{"formula": "P63mc ZnO(0001)B on Pnma Ca3SiO(110), fit 2", "xc": "r²SCAN+rVV10", "ideal work of separation (W_sep) [J/m^2]": 2.28, "shortest nearest-neighbour distance across the interface [Å]": 1.82}